Q: What does r2SCAN+rVV10 give for BiAgKCl5 (C2/c, monoclinic)?
A: The average electron effective mass is 1.10 m_e.

Task: estimate the r2SCAN+U result for MnNa2Cl4 (Pbam, orthorhombic).
Answer: average electron effective mass 2.50 m_e

Task: estimate the r2SCAN+U+rVV10 result for MnRbICl6 (Cm, monoclinic).
Answer: average electron effective mass 1.30 m_e

Q: What does r2SCAN+rVV10 give for C10H10N2O6 (P21/c, monoclinic)?
A: The average electron effective mass is 17.00 m_e.

Q: What does r2SCAN+rVV10 give for AcI2Cl (Cmcm, orthorhombic)?
A: The average electron effective mass is 1.10 m_e.

Task: estimate the r2SCAN+rVV10 result for BaYAuSe3 (Cmcm).
Answer: average electron effective mass 0.87 m_e

Q: What does r2SCAN+rVV10 give for C17H13NO4Ti (P21)?
A: The average electron effective mass is 3.60 m_e.

Q: What does r2SCAN+rVV10 give for RbTlCuBr6 (P1)?
A: The average electron effective mass is 16.00 m_e.

Q: What does r2SCAN+rVV10 give for AuNaI6 (P-1, triclinic)?
A: The average electron effective mass is 2.00 m_e.

Task: estimate the r2SCAN+U result for NdMnO3 (Pnma).
Answer: average electron effective mass 1.10 m_e

Q: What does r2SCAN+rVV10 give for CuRb4CsSb2 (R-3m, rhombohedral)?
A: The average electron effective mass is 0.23 m_e.

Q: What does r2SCAN+U give for RhCoF6 (C2, monoclinic)?
A: The average electron effective mass is 3.70 m_e.